Simulation summary

NbIr2Co [P4/mmm]
functional: DFT (PBEsol)
electronic density of states near the Fermi level (within about 0.2 eV): 0.526 states/eV per atom
average vF: 4.788 10⁵ m/s